Simulation summary

formula & space group & method & shear modulus G [GPa] & Young's modulus E [GPa] & Poisson's ratio σ & calculated density [g/cc] & bulk modulus [GPa] & universal anisotropy & measured \\
\hline
trigonal Ga$_2$Pt$_2$MgY & No. 164 & r²SCAN & 38.4 & 103 & 0.35 & 9.79 & 103 & 0.71 & - \\
tetragonal FeCu$_2$SiS$_4$ & No. 121 & r²SCAN & 34.9 & 92.4 & 0.32 & 3.95 & 86.7 & 0.96 & FeCu2SiS4 (orthorhombic, Pmn21): density 3.85 g/cm³ (calculated from X-ray cell) \\
monoclinic SiBr$_4$ & No. 14 & r2SCAN+rVV10 & 5.2 & 12.9 & 0.23 & 3.52 & 8.0 & 0.18 & SiBr4 (phase not stated): density 3.292 g/cm³ (194 K, solid) \\
monoclinic Nb$_2$O$_3$ & No. 15 & r²SCAN & 113 & 292 & 0.29 & 6.87 & 229 & 0.64 & - \\
triclinic Fe$_2$NbV$_3$P$_6$O$_{24}$ & No. 1 & r2SCAN+U & 54.9 & 145 & 0.32 & 3.45 & 135 & 0.16 & - \\
tetragonal Mg$_3$CaSr$_2$ & No. 123 & r²SCAN & 12.5 & 31.7 & 0.26 & 2.27 & 22.3 & 3.2 & - \\
monoclinic Ca$_3$Si$_8$P$_{14}$ & No. 14 & r²SCAN & 38.4 & 93.4 & 0.21 & 2.51 & 53.8 & 0.48 & - \\
rhombohedral W$_5$Ti$_2$ & No. 166 & r²SCAN & 92.0 & 246 & 0.34 & 15.2 & 248 & 0.14 & - \\
triclinic CuSF & No. 2 & r²SCAN & 27.1 & 71.9 & 0.33 & 4.49 & 67.3 & 0.99 & - \\
chalcopyrite Ga$_{0.5}$Al$_{0.5}$As & - & r²SCAN & 46.2 & 115 & 0.24 & 4.48 & 74.2 & 0.47 & - \\
rhombohedral Cr$_2$NiSrO$_8$ & No. 148 & r2SCAN+U & 36.3 & 91.2 & 0.26 & 4.26 & 61.1 & 0.63 & - \\
Bi2MnSnO6 & R3 & r2SCAN+U & 26.1 & 71.2 & 0.37 & 8.19 & 83.3 & 5.6 & - \\
monoclinic GaRb$_3$O$_3$ & No. 12 & r²SCAN & 14.6 & 39.0 & 0.34 & 4.44 & 38.8 & 2.6 & - \\
SrCaMg2Si2 & P-3m1 & r²SCAN & 34.2 & 81.8 & 0.20 & 2.63 & 41.0 & 0.90 & - \\
orthorhombic NiCoLa & No. 74 & r²SCAN & 32.2 & 85.8 & 0.33 & 7.28 & 83.5 & 0.17 & - \\
triclinic C$_{20}$H$_{32}$Cl$_9$In$_3$P$_4$ & No. 1 & r2SCAN+rVV10 & 4.8 & 12.5 & 0.30 & 1.89 & 10.0 & 0.53 & - \\
C4H8Cl3MoO2 & P-1 & r2SCAN+rVV10 & 7.6 & 19.3 & 0.26 & 2.28 & 13.3 & 1.3 & - \\
orthorhombic PdMg$_2$Sc & No. 63 & r²SCAN & 23.9 & 64.4 & 0.34 & 4.12 & 68.9 & 2.7 & - \\
orthorhombic Sc$_2$SrSe$_4$ & No. 62 & r2SCAN+rVV10 & 36.6 & 92.6 & 0.26 & 4.78 & 65.2 & 0.10 & - \\
tetragonal ZnZrMg$_2$ & No. 99 & r²SCAN & 40.9 & 100 & 0.23 & 4.24 & 60.9 & 0.86 & - \\
triclinic C5H8LiNO4 & P1 & r2SCAN+rVV10 & 14.7 & 38.5 & 0.32 & 1.66 & 30.8 & 2.0 & - \\
orthorhombic ScSi$_2$ & No. 63 & r²SCAN & 74.3 & 176 & 0.19 & 3.32 & 88.1 & 1.0 & - \\
hexagonal Al$_3$PdRh$_2$Hf$_3$ & No. 189 & r²SCAN & 51.2 & 139 & 0.36 & 10.1 & 161 & 4.9 & - \\
monoclinic AlSr$_2$GeAs & No. 11 & r2SCAN+rVV10 & 21.1 & 53.1 & 0.26 & 3.96 & 35.6 & 0.67 & - \\